Computed values

intermetallic Sc2MnCu3 (space group P63/mmc) was studied in r2SCAN meta-GGA, where its net spin moment equals 0.0 Bohr magnetons per atom. Within r2SCAN+rVV10, Cs2OsS4 (cesium osmium sulfide) (space group P21/m) is found to have a net spin moment of 0.0 Bohr magnetons per atom.